First-principles data

## amorphous InGaZnO4, In atom (bonded to 6 O at 2.11 to 2.41 Å), defect-free, quenched sample 3
HSE06 on r2SCAN geometries results
remark: such values missed their lab check, which had only other elements; a learned potential made the glass; the sign means little, as η is near 1
¹¹⁵In quadrupolar coupling constant C_Q: -234 MHz